## NH2 adsorbed on Mo(321) with a precoverage of 1.2 C6H6 nm⁻², 1.67 nm² of surface per periodic cell
optB88-vdW//rev-vdW-DF2 results
remark: the same calculation in rev-vdW-DF2 missed its lab check on clean surfaces; the clean surface's cell may differ in width
change in adsorption energy relative to the clean surface (positive = weaker binding): 0.02 eV

## N2 on the hfac-covered Ir(111) surface (1.9 hfac nm⁻²), 1.61 nm² cell, hfac: hexafluoroacetylacetonate
rev-vdW-DF2 results
remark: this method missed its lab check on clean surfaces; the clean surface's cell may differ in width
change in adsorption energy relative to the clean surface (positive = weaker binding): 0.17 eV

## CH3CHOH(ad) on a Rh(111) slab preloaded with 1.9 C5H4Et groups per nm², 1.57 nm² of surface per periodic cell
optB88-vdW//rev-vdW-DF2 results
remark: the same calculation in rev-vdW-DF2 missed its lab check on clean surfaces; the clean surface's cell may differ in width
change in adsorption energy relative to the clean surface (positive = weaker binding): 0.18 eV

## CH3OH adsorbed on Ru(0001) precovered with 1.3 hfac per nm², 1.59 nm² cell, hfac: hexafluoroacetylacetonate
r2SCAN+rVV10//rev-vdW-DF2 results
remark: the same calculation in rev-vdW-DF2 missed its lab check on clean surfaces; the clean surface's cell may differ in width
change in adsorption energy relative to the clean surface (positive = weaker binding): -0.43 eV